Crystal, Space group, Case, Method, Remark, Result, lab value
InAlP2, P3m1, -, PBEsol+D3(BJ), -, incompressibility 78 GPa, -
ordered GeS₀.₅Se₀.₂₅Te₀.₂₅, Pm, under biaxial strain of +1% in the (001) plane, rev-vdW-DF2, -, V/N 23.9 Å³ per atom, -
Hg3 S2 Se1, Cm, -, HSE06, -, calculated Eg^dir 0.165 eV, -
LiAgS2, Pnnm, -, LDA, doubtful: the gap is so narrow that the bands may be inverted, reciprocal of the direction-averaged inverse hole effective mass 1.451 m_0, -
ordered HgS₀.₂Se₀.₄Te₀.₄, R3m, -, PBE, -, V/N 32.4 Å³ per atom, -
Au1 Zn1, R3̄m, -, PBE, -, density of states N(E) averaged over approximately EF ± 0.2 eV 0.304 states/eV per atom; avg. Fermi velocity vF 10.89 10⁵ m/s, -
calcium fluoride, Pmc2₁, -, PBE0@PBE, -, calculated Eg^dir 9.904 eV, "CaF2 (fluorite, Fm-3m): smallest direct gap 11.7 eV (single crystal, Γ15-Γ1 interband transition, above exciton peak, reflection spectra)"
ordered W₀.₂₅Mo₀.₇₅S₁.₅Se₀.₅, Cm, under biaxial strain of +4.5% in the (100) plane, PBE+D3(BJ), doubtful: the gap is so narrow that the bands may be inverted, me* 0.61 m_0, -
Si4 Ta1 Ti2 Zr1, Cmmm, uniaxially strained by -1% along [100], PBEsol, -, V/N 15.3 Å³ per atom, -
ordered W₀.₇₅Mo₀.₂₅O₃, Pmm2, uniaxially strained by +3% along [010], SevenNet-0 (machine-learned potential), -, "strain energy per atom 7.423 meV/atom; σ (uniaxial, tension positive) 5.588 GPa", -
ordered Sc₀.₈Al₀.₂N, R3̄m, under biaxial strain of +2% in the (0001) plane, MACE-MPA-0+D3(BJ) (machine-learned potential), -, V/N 11.0 Å³ per atom, -
Pd3Fe, Pm-3m, on the lattice of Co3Fe, PET-OMat-S (machine-learned potential), -, isotropic shear modulus μ (Hill approximation) 187.8 GPa; E_VRH 514.6 GPa; C11 791.3 GPa; C12 595.9 GPa; C44 290.2 GPa; Poisson's ratio (Hill) 0.370, -
Al1 Bi1 O6 Sc2, R3, -, r2SCAN, -, me* 0.91 m_0, -
As1 W1, P6₃mc, -, PBEsol, -, V/N 16.9 Å³ per atom, -
silicon, -, ultrathin sheet, PET-MAD-S 1.6 (machine-learned potential), -, average in-plane Young's modulus of the sheet 79.94 N/m, -
Ba2PTaO6, P4/mmm, -, LDA, -, softest optical mode frequency at q = 0 (negative if unstable) -645.3 cm^-1, -